gallium zinc oxide (amorphous, 5 Ga per 1 Zn), O atom (neighbours Ga at 1.84 Å (which has 4 O), Ga at 1.91 Å (5 O), Ga at 1.98 Å (5 O)), defect-free, melt-quenched sample 5, broadened by 1 eV, energy scale aligned to the experimental peak of ZnO
functional: r²SCAN with half a core hole
remark: such values missed their lab check; a learned potential made the glass
photon energy at which the O K-edge absorption cross section first reaches 0.25 Mb: 532.93 eV
O K-edge absorption centroid position in the 528–548 eV window: 539.32 eV
O K-edge XANES peak energy (peak 1 of 2): 534.9 eV
O K-edge XAS peak position (peak 2 of 2): 544.8 eV